MgBa4S5 (R-3m, no. 166) by PET-OMAD-S+D3(BJ) (machine-learned potential) => frequency of the lowest Γ-point optical mode (negative values denote imaginary frequencies) 47.96 1/cm
GaRu2W (Fm-3m, no. 225) by PET-OMAD-S (machine-learned potential) => frequency of the lowest Γ-point optical mode (negative values denote imaginary frequencies) 139.1 1/cm
Ga6InP5As2 (R3m, no. 160) by DFT-PBEsol => frequency of the lowest Γ-point optical mode (negative values denote imaginary frequencies) 33.66 1/cm
ordered MgTe0.75Se0.25 (Amm2, no. 38) by DFT-PBEsol => frequency of the lowest Γ-point optical mode (negative values denote imaginary frequencies) 13.53 1/cm, average high-frequency dielectric constant 5.215, polarization-averaged long-wavelength refractive index 2.284
Ti2HfS6 (P-31m, no. 162), (0001) biaxial strain, ε_∥ = -1.5%, ε_⊥ = 0 by rVV10 => frequency of the lowest Γ-point optical mode (negative values denote imaginary frequencies) 63.94 1/cm
NiPdP (P-62m, no. 189), keeping the FeNiP lattice by SevenNet-0 (machine-learned potential) => frequency of the lowest Γ-point optical mode (negative values denote imaginary frequencies) 96.04 1/cm
Y3AsBi2 (P-3m1, no. 164) by DFT-HSE06 => frequency of the lowest Γ-point optical mode (negative values denote imaginary frequencies) 71.45 1/cm
AgLuBa2O4 (P4/mmm, no. 123), keeping the Ba2ScAgO4 lattice by DFT-HSE06 => frequency of the lowest Γ-point optical mode (negative values denote imaginary frequencies) 68.77 1/cm
Pt8Ta (I4/mmm, no. 139) by DFT-r2SCAN => frequency of the lowest Γ-point optical mode (negative values denote imaginary frequencies) 86.07 1/cm
SnCd2SiP4 (I-4, no. 82), (110) biaxial strain, ε_∥ = +2.4%, ε_⊥ = 0 by DFT-r2SCAN => frequency of the lowest Γ-point optical mode (negative values denote imaginary frequencies) 65.33 1/cm
InZn3Ba (I4mm, no. 107) by DFT-HSE06 => frequency of the lowest Γ-point optical mode (negative values denote imaginary frequencies) 41.82 1/cm
Ga4In2PAs5 (Pmm2, no. 25), -2.4% uniaxial strain parallel to [001] by DFT-r2SCAN => frequency of the lowest Γ-point optical mode (negative values denote imaginary frequencies) 52.13 1/cm